According to optB86b-vdW, a bilayer of GaSe-type GaInS2 (S-Ga-In-S from the bottom) on GaSe in AbbA CaaC stacking (sites lettered from the bottom, anions in capitals, strained to a common lattice) (remark: not checked against measurements) has an electrostatic potential step (vacuum above minus below) of -347.8 mV, an interlayer shear mode of rigid layers of 14.2 cm-1 and an interlayer breathing mode of rigid layers of 26.2 cm-1.
At the HSE06-D3(BJ) on r2SCAN+rVV10 geometries level, a bilayer of GaSe-type Ga2SSe (Se-Ga-Ga-S from the bottom) on ZrS2 in AbC BaaB stacking (sites lettered from the bottom, anions in capitals, strained to a common lattice) (remark: not checked against measurements) shows an electrostatic potential step (vacuum above minus below) of -231.0 mV.